ordered GeSe₀.₇₅S₀.₂₅ (P-1, #2), Ir dopant on a Ge site, ordered alloy phase, 2i site with 1 S and 2 Se in the first coordination shell, ⟨d⟩ = 2.53 Å, atoms exchanged with pure-element reservoirs / HSE06 (remark: a hybrid suits this metal reservoir poorly; not checked against measurements) / ΔHf (EF = E_VBM + Eg/2): 0.68 eV / defect charge state q (EF at midgap): 0.00 e / E_form at the VBM (q = +1): 0.00 eV / E_form at the VBM (q = 0): 0.68 eV / E_form at the VBM (q = -1): 1.47 eV / E_form at the VBM (q = -2): 2.64 eV
antimonselite (Sb₂Se₃), Br dopant on a Se site, 4c site, 3 antimony neighbours, average distance 2.76 Å, chemical potentials fixed at the pure-element values / HSE06 (remark: a lower state may be missing; not checked against measurements) / ΔHf (EF = E_VBM + Eg/2): -0.35 eV / defect charge state q (EF at midgap): 1 e / E_form at the VBM (q = +1): -1.08 eV / E_form at the VBM (q = -1): 1.43 eV
Zn₂SnO₄ (P4₁22, #91), Ba dopant on a Sn site, each chemical potential set to the energy per atom of the pure element / HSE06 (remark: not checked against measurements) / ΔHf (EF = E_VBM + Eg/2): 4.05 eV / defect charge state q (EF at midgap): -1 e / E_form at the VBM (q = +3): 1.74 eV / E_form at the VBM (q = +1): 3.08 eV / E_form at the VBM (q = -1): 5.70 eV / E_form at the VBM (q = -2): 7.40 eV
InAl7N8 (Cm), Sc on In's site, an ordered alloy, with the pure elements as reservoirs / r2SCAN with HSE06 band edges (remark: not checked against measurements) / ΔHf (EF = E_VBM + Eg/2): -3.52 eV / defect charge state q (EF at midgap): 0.00 e
rhombohedral Bi2Te3 (R-3m), Zn on Bi's site, with the pure elements as reservoirs / rev-vdW-DF2 with HSE06 band edges (remark: not checked against measurements) / ΔHf (EF = E_VBM + Eg/2): 0.29 eV / defect charge state q (EF at midgap): -1 e
zinc-blende CdS, Ca dopant on a Cd site, each chemical potential set to the energy per atom of the pure element / rev-vdW-DF2 with HSE06 band edges (remark: not checked against measurements) / ΔHf (EF = E_VBM + Eg/2): -2.48 eV / defect charge state q (EF at midgap): 0.00 e
ordered In₀.₂₅Al₀.₇₅P (P-43m, #215), Re dopant on an Al site, ordered alloy, at the chemical-potential limit that minimizes the defect formation energy, μ_Re = -0.13 eV and μ_Al = -0.83 eV referenced to the elements / r2SCAN with HSE06 band edges (remark: not checked against measurements) / ΔHf (EF = E_VBM + Eg/2): 2.68 eV
cristobalite-like GeSe2 (I-42d), Rh on Ge's site, with the pure elements as reservoirs / rev-vdW-DF2 with HSE06 band edges (remark: not checked against measurements) / ΔHf (EF = E_VBM + Eg/2): 1.37 eV / defect charge state q (EF at midgap): -1 e
ordered Mg₀.₅Zn₀.₅Se (P-4m2, #115), Bi dopant on a Zn site, ordered alloy, chemical potentials referenced to the elemental phases / rev-vdW-DF2 with HSE06 band edges (remark: not checked against measurements) / ΔHf (EF = E_VBM + Eg/2): 1.82 eV / defect charge state q (EF at midgap): 1 e
Si2CN4 (Aea2), Er on C's site, with the pure elements as reservoirs / rev-vdW-DF2 with HSE06 band edges (remark: not converged with the cell's size; the guest's 4f shell is frozen; not checked against measurements) / ΔHf (EF = E_VBM + Eg/2): 0.43 eV / defect charge state q (EF at midgap): -1 e
paratellurite (TeO₂), P dopant on an O site, each chemical potential set to the energy per atom of the pure element / r2SCAN with HSE06 band edges (remark: not checked against measurements) / ΔHf (EF = E_VBM + Eg/2): 2.18 eV / defect charge state q (EF at midgap): 1 e
ordered GeSe₀.₂₅S₀.₇₅ (P-1, #2), I dopant on a Se site, ordered alloy, chemical potentials referenced to the elemental phases / r2SCAN+rVV10 with HSE06 band edges (remark: not checked against measurements) / ΔHf (EF = E_VBM + Eg/2): 1.09 eV / defect charge state q (EF at midgap): 1 e
ordered Ga₀.₅Al₀.₅Sb (P-4m2, #115), Gd dopant on an Al site, ordered alloy, chemical potentials referenced to the elemental phases / r2SCAN+rVV10 with HSE06 band edges (remark: the guest's 4f shell is frozen; not checked against measurements) / ΔHf (EF = E_VBM + Eg/2): 0.13 eV / defect charge state q (EF at midgap): 0.00 e
rutile GeO₂, Nb dopant on a Ge site, each chemical potential set to the energy per atom of the pure element / rev-vdW-DF2 with HSE06 band edges (remark: not checked against measurements) / ΔHf (EF = E_VBM + Eg/2): -2.99 eV / defect charge state q (EF at midgap): 1 e
B-Nb2O5 (C2/c), interstitial Cr, with the pure elements as reservoirs / rev-vdW-DF2 with HSE06 band edges (remark: a lower state may be missing; not checked against measurements) / ΔHf (EF = E_VBM + Eg/2): -3.98 eV / defect charge state q (EF at midgap): 3 e
monoclinic As₂Se₃ (P2₁/c, #14), W dopant on an As site, Wyckoff site 4e with 3 Se neighbors at an average distance of 2.43 Å, chemical potentials set to those of the pure elements / r2SCAN+rVV10 with HSE06 band edges (remark: a lower state may be missing; not checked against measurements) / ΔHf (EF = E_VBM + Eg/2): 1.77 eV / defect charge state q (EF at midgap): 0.00 e